With HSE06 ΔSCF on r2SCAN+rVV10 geometries, we obtain for a surface Hf atom (bonded to 3 O and 4 F, and to F of the adsorbate; 2.2 Å below the adsorbate-free surface's top heavy atom) beside intact adsorbed WF6 on monoclinic HfO2 (-111) surface after fluorination (18.3 × 10¹⁴ F atoms/cm²) (areal coverage of 0.76 per square nanometer) (remark: its lab check passed, but had no case like this; the surface is metastable, as it has a lower form; a bond of the surface opens; less sure for a transition metal in a compound) a ΔEB(Hf 4f7/2) relative to the substrate line of 1.13 eV.
Calculations on silver substituting for silicon (Ag_Si) in low quartz (SiO2) (charge +1, spin 1, about C1 symmetry, nucleus: O with 1 Si at 1.70 Å and 1 Ag at 2.23 Å, with the most spin) with r2SCAN on HSE06 geometries (remark: a lower, rearranged state exists; may be spin-contaminated; in a test radical the isotropic part was over 25% off the all-electron value) yield a ¹⁷O isotropic hyperfine coupling constant of -53.6 MHz and a uniaxial hyperfine constant b of the oxygen-17 nucleus (A∥ = a + 2b) of -61.6 MHz.